Simulation summary

- MoCrF6 (space group R-3, No. 148): r²SCAN+U effective density of states for holes at room temperature 1.3e+21 cm^-3, splitting between the top valence band and the next same-spin band 0.01 eV, energy spacing ΔE between the α- and β-spin valence-band tops 0.75 eV